Calculated properties

triclinic SbI3Cl3F5 (P1, no. 1) was studied in PBE+D3(BJ) (remark: doubtful: the cell and its end members may not have kept one structure), where its mixing enthalpy with respect to P-1 SbI3Cl8 and P-1 SbI3F8 equals 48.10 meV per atom.

triclinic SbI3Cl2F6 (P-1, no. 2) was studied in DFT (LDA) (remark: doubtful: it includes the strain energy of another functional's geometry), where its mixing enthalpy with respect to P-1 SbI3Cl8 and P-1 SbI3F8 equals 28.90 meV per atom.